| Crystal | Space group | Case | measured | Functional | ΔEf [eV/atom] |
|---|---|---|---|---|---|
| AlO(OH) | Pmn21 | - | AlO(OH) (boehmite, Cmcm): formation enthalpy -983.57 kJ/mol (298 K) | r²SCAN | -2.5 |
| AuI2Cl | I4/mcm, No. 140 | spin-restricted | - | r2SCAN+rVV10 | -0.1 |
| Ca4In3Ge4 | C2/m | - | - | r²SCAN | -0.6 |
| Tl2Sn2Se3 | R-3m, No. 166 | - | - | PBE | -0.4 |
| KNaS2O3 | P-3m1, No. 164 | - | - | HSE06 | -1.5 |
| AgI3 | C2 | - | - | r2SCAN+rVV10 | -0.1 |
| Sr3Ag4Te | R-3m, No. 166 | - | - | r2SCAN+rVV10 | -0.7 |
| TaSbO4 | P-1, No. 2 | - | - | r²SCAN | -2.4 |
| KTaW2O9 | Cm, No. 8 | - | - | r²SCAN | -2.5 |
| Ir2ZrSi | P6_3/mmc, No. 194 | - | - | r²SCAN | -0.9 |
| KNa2Sb | Fm-3m, No. 225 | - | - | HSE06 | -0.5 |
| NaIrS | P2_13, No. 198 | - | - | r²SCAN | -0.4 |
| Li3Hg | Fm-3m, No. 225 | - | - | r²SCAN | -0.3 |
| CaZn2Se3 | Cmc2_1, No. 36 | - | - | PBE | -1.1 |
| orthorhombic Ti2NbAl | - | - | - | r²SCAN | -0.3 |
| BaBr2 | P-3m1 | - | BaBr2 (Pnma): formation enthalpy -758 kJ/mol (298 K) | r2SCAN+rVV10 | -2.4 |
| Na4AlGe | P4/nmm, No. 129 | - | - | PBEsol | -0.1 |
| PtSiS | Pbca | - | - | r²SCAN | -0.8 |
| Zr3Ir2PtGa3 | P-62m, No. 189 | - | - | r²SCAN | -1.0 |
| YSb4Te3 | Pm-3m, No. 221 | - | - | PBE | -0.3 |
| Na2B3C3 | P-62m | - | - | r²SCAN | -0.1 |
| Sc2RuAg3 | P4/mmm, No. 123 | - | - | r²SCAN | -0.4 |
| AgRhF4 | P2/m, No. 10 | - | - | r²SCAN | -1.6 |
| double perovskite Cs2NaInBr6 | - | - | - | r2SCAN+rVV10 | -1.6 |
| AgTiO2F | Ima2, No. 46 | - | - | optB86b-vdW | -2.3 |
| Zr2ZnC | P6_3/mmc, No. 194 | - | - | PBEsol | -0.5 |
| Dy5S7 | C2/m | - | - | r²SCAN | -2.4 |
| LiInSnSe4 | I-4, No. 82 | - | - | r2SCAN+rVV10 | -0.8 |
| Ag2GaTe2Br | I-4m2, No. 119 | - | - | HSE06 | -0.4 |
| TlNbOBr4 | C2, No. 5 | - | - | r2SCAN+rVV10 | -1.4 |
| gamma-Cu3Sn | Fm-3m, No. 225 | - | Cu3Sn (phase not stated): formation enthalpy -8 kcal/mol, or -0.0867 eV/atom | r²SCAN | 0.1 |
| Tl4V2O7 | P6_3mc, No. 186 | - | - | r2SCAN+rVV10 | -1.8 |